Calculated properties

* beta-NaS, (11-20) in-plane biaxial strain of +3%, no out-of-plane cell relaxation: DFT-PBE mean electron mass 0.47 electron masses
* InN$_{4}$ScY$_{2}$ [P2/m, #10]: DFT-PBEsol mean electron mass 0.26 electron masses
* AlBrPRb [Cc, #9], +1% equibiaxial strain in (100): DFT (r2SCAN) mean electron mass 0.31 electron masses
* HfO$_{4}$Zr [P-4m2, #115], at 6 GPa: rev-vdW-DF2 mean electron mass 0.85 electron masses
* sinoite (N$_{2}$OSi$_{2}$), -3% equibiaxial strain in (010): DFT (r2SCAN) mean electron mass 0.46 electron masses
* CaNbAsO6 [P312]: SCAN mean electron mass 0.69 electron masses
* Ba2SrWO6 [R-3]: DFT-PBEsol mean electron mass 0.80 electron masses
* ScGaAlN3 [I4mm]: DFT (LDA) (remark: doubtful) mean electron mass 0.26 electron masses
* GaInO$_{3}$ [R-3, #148]: PBE+D3(BJ) mean electron mass 0.18 electron masses
* AlGaN$_{2}$ [R3m, #160], (0001) in-plane biaxial strain of +3%, no out-of-plane cell relaxation: DFT-PBE mean electron mass 0.19 electron masses
* SrZnOTe [Cmcm]: DFT-PBE mean electron mass 0.18 electron masses
* CaCdF$_{4}$ [P4/nmm, #129]: DFT (LDA) mean electron mass 0.61 electron masses
* Se [P3$_{1}$21, #152]: r²SCAN+rVV10 (remark: doubtful: it relaxed to a cell whose proportions differ from the given one's by over 8%) mean electron mass 0.20 electron masses
* Al$_{2}$GeO$_{7}$Si [Cm, #8]: DFT-PBEsol mean electron mass 0.44 electron masses
* Ta2O5 [Cmmm], +4.5% biaxial strain in the (001) plane: RPBE (remark: doubtful) mean electron mass 0.42 electron masses
* Cd$_{4}$MgO$_{8}$Zn$_{3}$ [Pm, #6]: DFT-PBEsol (remark: doubtful: the gap is so narrow that the bands may be inverted) mean electron mass 0.07 electron masses